| Formula | System | Theory | Remark | Initial-state Zn 1s core-level binding energy shift relative to the Zn average in the defect-free film [eV] | Initial-state ΔBE(Zn 1s) vs. the same atom without the defect [eV] |
|---|---|---|---|---|---|
| amorphous Ga-Zn oxide (Ga:Zn = 1:5) | Zn atom (neighbours O at 1.91, 2.02 and 2.03 Å; H at 1.70 Å; nearest metal Zn at 2.79 Å; 1.7 Å from the defect) at an O vacancy holding two H (charge 0; as two H on metals; the missing O was bonded to 1 Ga and 3 Zn; nearest metals Ga at 1.8 Å, Zn at 2.0 Å, Zn at 2.7 Å, Zn at 2.8 Å and Zn at 3.1 Å) | r2SCAN | not checked against measurements; a learned potential made the glass; with the core hole its sign may differ | 0.43 | 0.29 |
| indium zinc oxide (amorphous, 2 In per 1 Zn) | Zn atom (bonded to 4 O; 3.60 Å from the defect) at an O vacancy holding two H (charge +2; as one H on metal and a hydroxyl; the missing O was bonded to 2 In and 2 Zn; nearest metals Zn at 2.2 Å, In at 2.2 Å, Zn at 2.3 Å, In at 2.6 Å and In at 2.9 Å) | r2SCAN | not checked against measurements; a learned potential made the glass; includes a lasting rearrangement of the glass; without the cell's charged background, about 0.2 eV higher per unit of positive charge; with the core hole its sign may differ | -0.05 | 0.12 |
| gallium zinc oxide (amorphous, 1 Ga per 1 Zn) | Zn atom (with a share of the trapped electrons; neighbours O at 1.96, 2.01 and 2.21 Å; nearest metal Ga at 2.38 Å; 1.82 Å from the defect) at an O vacancy with one H 4.0 Å away (charge -1; as H on metal; the missing O was bonded to 2 Ga and 2 Zn; the metals nearest to the vacant site are Ga at 1.3 Å, Zn at 1.8 Å, Zn at 2.1 Å, Zn at 3.2 Å and Zn at 3.4 Å) | r2SCAN | not checked against measurements; a learned potential made the glass; metals trap two of the electrons; without the cell's charged background, about 0.2 eV higher per unit of positive charge; with the core hole its sign may differ | 0.19 | 0.72 |
| indium zinc oxide (amorphous, 1 In per 2 Zn) | Zn atom (bonded to 4 O; 2.74 Å from the defect) at an O vacancy holding one H (charge -1; as H on metal; the missing O was bonded to 2 In and 2 Zn; nearest metals Zn at 1.9 Å, In at 2.1 Å, In at 2.3 Å, Zn at 2.7 Å and Zn at 3.2 Å) | r2SCAN | not checked against measurements; a learned potential made the glass; it may ionize in a larger cell; metals trap two of the electrons, and in HSE06 such forms are almost never as stable as charge +1; without the cell's charged background, about 0.2 eV higher per unit of positive charge; with the core hole its sign may differ | 0.09 | 0.08 |
| In-Ga-Zn oxide (amorphous, 1:3:6 metal atomic ratio) | Zn atom (bonded to 4 O; 3.75 Å from the defect) at an O vacancy with one H 4.2 Å away (charge -1; as H on metal; the missing O was bonded to 1 Ga and 3 Zn; the metals nearest to the vacant site are Zn at 1.4 Å, Zn at 1.4 Å, Zn at 1.6 Å, Zn at 3.4 Å and Zn at 3.4 Å) | r2SCAN | not checked against measurements; a learned potential made the glass; metals trap two of the electrons, and in HSE06 such forms are almost never as stable as charge +1; without the cell's charged background, about 0.2 eV higher per unit of positive charge; with the core hole its sign may differ | 0.26 | 0.13 |
| gallium zinc oxide (amorphous, 1 Ga per 2 Zn) | Zn atom (neighbours O at 1.84, 1.87 and 1.92 Å; nearest metal Zn at 2.98 Å; 2.12 Å from the defect) at an O vacancy (charge +2; the missing O was bonded to 4 Zn; nearest metals Zn at 1.9 Å, Zn at 2.1 Å, Zn at 2.4 Å, Zn at 3.0 Å and Zn at 3.3 Å) | r2SCAN | not checked against measurements; a learned potential made the glass; without the cell's charged background, about 0.2 eV higher per unit of positive charge; with the core hole its sign may differ | 0.98 | 0.92 |
| indium zinc oxide (amorphous, 1 In per 3 Zn) | Zn atom (bonded to 3 O; to 4 O without the defect; 2.50 Å from the defect) at an O vacancy holding one H (charge +1; as H on metal; the missing O was bonded to 1 In and 3 Zn; nearest metals Zn at 1.8 Å, Zn at 2.0 Å, In at 2.4 Å, Zn at 2.5 Å and Zn at 3.0 Å) | r2SCAN | not checked against measurements; a learned potential made the glass; without the cell's charged background, about 0.2 eV higher per unit of positive charge; with the core hole its sign may differ | 1.20 | 0.96 |
| amorphous Ga-Zn oxide (Ga:Zn = 2:1) | Zn atom (bonded to 4 O; 2.57 Å from the defect) at interstitial H (charge -1; as a hydroxyl; nearest metals Ga at 2.4 Å, Zn at 2.6 Å, Zn at 2.7 Å, Zn at 3.1 Å and Ga at 3.2 Å) | r2SCAN | not checked against measurements; a learned potential made the glass; metals trap two of the electrons; without the cell's charged background, about 0.2 eV higher per unit of positive charge; with the core hole its sign may differ | -0.19 | 0.25 |
| In-Ga-Zn oxide (amorphous, 5:1:6 metal atomic ratio) | Zn atom (bonded to 5 O; to 4 O without the defect; 3.78 Å from the defect) at interstitial H (charge -1; as a hydroxyl; nearest metals Zn at 2.3 Å, Zn at 2.6 Å, In at 2.7 Å, In at 2.9 Å and In at 2.9 Å) | r2SCAN | not checked against measurements; a learned potential made the glass; it may ionize in a larger cell; metals trap two of the electrons, and in HSE06 such forms are almost never as stable as charge +1; includes a lasting rearrangement of the glass; without the cell's charged background, about 0.2 eV higher per unit of positive charge; with the core hole its sign may differ | 0.26 | 0.02 |
| In-Ga-Zn oxide (amorphous, 2:1:2 metal atomic ratio) | Zn atom (bonded to 4 O; 3.85 Å from the defect) at interstitial H (charge -1; as a hydroxyl; nearest metals In at 2.6 Å, In at 2.6 Å, Zn at 2.8 Å, In at 2.9 Å and Zn at 3.1 Å) | r2SCAN | not checked against measurements; a learned potential made the glass; it may ionize in a larger cell; metals trap two of the electrons, and in HSE06 such forms are almost never as stable as charge +1; without the cell's charged background, about 0.2 eV higher per unit of positive charge; with the core hole its sign may differ | -0.11 | -0.08 |
| In-Ga-Zn oxide (amorphous, 1:1:4 metal atomic ratio) | Zn atom (neighbours O at 1.96, 2.04, 2.04 and 2.50 Å; H at 1.68 Å; nearest metal Zn at 2.94 Å; 1.68 Å from the defect) at an O vacancy holding two H (charge 0; as two H on metals; the missing O was bonded to 2 In and 2 Zn; nearest metals In at 2.0 Å, Zn at 2.1 Å, Zn at 2.2 Å, In at 2.9 Å and Ga at 3.1 Å) | r2SCAN | not checked against measurements; a learned potential made the glass; with the core hole its sign may differ | 0.62 | 0.44 |
| In-Ga-Zn oxide (amorphous, 1:3:2 metal atomic ratio) | Zn atom (bonded to 3 O; 3.19 Å from the defect) at an O vacancy (charge 0; the missing O was bonded to 2 In, 1 Ga and 1 Zn; nearest metals In at 1.8 Å, Zn at 1.9 Å, In at 2.3 Å, Zn at 3.2 Å and Ga at 3.2 Å) | r2SCAN | not checked against measurements; a learned potential made the glass; includes a lasting rearrangement of the glass; with the core hole its sign may differ | 0.61 | -0.16 |
| indium zinc oxide (amorphous, 1 In per 5 Zn) | Zn atom (bonded to 3 O and 1 H; to 4 O without the defect; 1.93 Å from the defect) at interstitial H (charge -1; as H on metal; nearest metals Zn at 1.7 Å, Zn at 1.7 Å, Zn at 1.9 Å, Zn at 3.1 Å and Zn at 3.2 Å) | r2SCAN | not checked against measurements; a learned potential made the glass; usually not the lowest form at this charge; without the cell's charged background, about 0.2 eV higher per unit of positive charge; with the core hole its sign may differ | 0.76 | 0.81 |
| In-Ga-Zn oxide (amorphous, 2:1:3 metal atomic ratio) | Zn atom (bonded to 4 O; 3.53 Å from the defect) (the lower in shift of 2 such) at an O vacancy (charge 0; the missing O was bonded to 3 In; nearest metals In at 1.9 Å, In at 2.0 Å, In at 2.6 Å, Ga at 2.7 Å and Ga at 3.2 Å) | r2SCAN | not checked against measurements; a learned potential made the glass; with the core hole its sign may differ | -0.27 | 0.00 |
| indium zinc oxide (amorphous, 1 In per 1 Zn) | Zn atom (bonded to 4 O; 3.07 Å from the defect) at an O vacancy holding one H (charge +1; as H on metal; the missing O was bonded to 1 In and 3 Zn; nearest metals Zn at 2.0 Å, In at 2.2 Å, Zn at 2.3 Å, In at 3.0 Å and Zn at 3.1 Å) | r2SCAN | not checked against measurements; a learned potential made the glass; includes a lasting rearrangement of the glass; without the cell's charged background, about 0.2 eV higher per unit of positive charge; with the core hole its sign may differ | 0.12 | -0.11 |
| In-Ga-Zn oxide (amorphous, 1:1:2 metal atomic ratio) | Zn atom (bonded to 4 O; to 5 O without the defect; 2.90 Å from the defect) at interstitial H (charge -1; as H on metal; nearest metals Zn at 1.6 Å, Ga at 1.8 Å, Zn at 2.9 Å, Ga at 3.0 Å and Ga at 3.3 Å) | r2SCAN | not checked against measurements; a learned potential made the glass; usually not the lowest form at this charge; includes a lasting rearrangement of the glass; without the cell's charged background, about 0.2 eV higher per unit of positive charge; with the core hole its sign may differ | -0.42 | -0.12 |
| In-Ga-Zn oxide (amorphous, 5:1:3 metal atomic ratio) | Zn atom (bonded to 5 O; 2.96 Å from the defect) at interstitial H (charge +1; as a hydroxyl; nearest metals Ga at 2.3 Å, In at 2.5 Å, Ga at 2.8 Å, In at 2.9 Å and Zn at 3.0 Å) | r2SCAN | not checked against measurements; a learned potential made the glass; includes a lasting rearrangement of the glass; without the cell's charged background, about 0.2 eV higher per unit of positive charge; with the core hole its sign may differ | 0.13 | 0.10 |
| In-Ga-Zn oxide (amorphous, 2:3:1 metal atomic ratio) | Zn atom (bonded to 3 O; to 4 O without the defect; 3.59 Å from the defect) at interstitial H (charge -1; as a hydroxyl; nearest metals Ga at 2.3 Å, In at 2.7 Å, In at 2.8 Å, In at 3.1 Å and Ga at 3.2 Å) | r2SCAN | not checked against measurements; a learned potential made the glass; it may ionize in a larger cell; metals trap two of the electrons, and in HSE06 such forms are almost never as stable as charge +1; without the cell's charged background, about 0.2 eV higher per unit of positive charge; with the core hole its sign may differ | 0.15 | 0.26 |
| In-Ga-Zn oxide (amorphous, 3:1:2 metal atomic ratio) | Zn atom (bonded to 4 O; 3.65 Å from the defect) at interstitial H (charge -1; as H on metal; nearest metals Zn at 1.6 Å, Zn at 1.8 Å, Zn at 3.0 Å, Zn at 3.6 Å and Ga at 3.7 Å) | r2SCAN | not checked against measurements; a learned potential made the glass; usually not the lowest form at this charge; includes a lasting rearrangement of the glass; without the cell's charged background, about 0.2 eV higher per unit of positive charge; with the core hole its sign may differ | -0.01 | 0.06 |
| indium zinc oxide (amorphous, 5 In per 1 Zn) | Zn atom (bonded to 4 O; 3.51 Å from the defect) at interstitial H (charge -1; as a hydroxyl; nearest metals Zn at 2.3 Å, Zn at 2.6 Å, In at 2.7 Å, In at 2.7 Å and In at 3.0 Å) | r2SCAN | not checked against measurements; a learned potential made the glass; it may ionize in a larger cell; metals trap two of the electrons, and in HSE06 such forms are almost never as stable as charge +1; includes a lasting rearrangement of the glass; without the cell's charged background, about 0.2 eV higher per unit of positive charge; with the core hole its sign may differ | 0.05 | -0.02 |
| In-Ga-Zn oxide (amorphous, 1:2:1 metal atomic ratio) | Zn atom (bonded to 4 O; 2.57 Å from the defect) at an O vacancy holding two H (charge +2; as one H on metal and a hydroxyl; the missing O was bonded to 2 Ga and 1 Zn; nearest metals Ga at 1.6 Å, Zn at 2.7 Å, Ga at 2.8 Å, Ga at 2.8 Å and Ga at 3.1 Å) | r2SCAN | not checked against measurements; a learned potential made the glass; without the cell's charged background, about 0.2 eV higher per unit of positive charge; with the core hole its sign may differ | 0.15 | 0.06 |
| gallium zinc oxide (amorphous, 5 Ga per 1 Zn) | Zn atom (with a share of the trapped electrons; neighbours O at 2.00, 2.04 and 2.13 Å; nearest metal Ga at 2.60 Å; 1.6 Å from the defect) at an O vacancy (charge 0; the missing O was bonded to 1 Ga and 2 Zn; nearest metals Ga at 1.5 Å, Zn at 1.6 Å, Zn at 2.5 Å, Ga at 3.2 Å and Ga at 3.5 Å) | r2SCAN | not checked against measurements; a learned potential made the glass; with the core hole its sign may differ | 0.66 | 0.83 |
| In-Ga-Zn oxide (amorphous, 1:4:1 metal atomic ratio) | Zn atom (bonded to 4 O; 3.80 Å from the defect) at interstitial H (charge +1; as a hydroxyl; nearest metals Ga at 2.4 Å, Ga at 2.6 Å, In at 2.6 Å, Zn at 2.8 Å and In at 3.3 Å) | r2SCAN | not checked against measurements; a learned potential made the glass; includes a lasting rearrangement of the glass; without the cell's charged background, about 0.2 eV higher per unit of positive charge; with the core hole its sign may differ | 0.05 | -0.08 |